Calculated properties

diamond cubic Si (space group Fd-3m), Au on Si's site next to B on Si's site, charge 0, spin 1, about C1 symmetry, nucleus: Si with 4 Si at 2.35 to 2.36 Å, 6.82 Å from the atom with the most spin
functional: HSE06
remark: the ground state is unsure; the isotropic part lacks core polarization
²⁹Si isotropic hf coupling (A<sub>xx</sub> + A<sub>yy</sub> + A<sub>zz</sub>)/3: -11.1 MHz
A<sub>dip</sub>(²⁹Si) (A∥ = A<sub>iso</sub> + 2A_dip): -2.33 MHz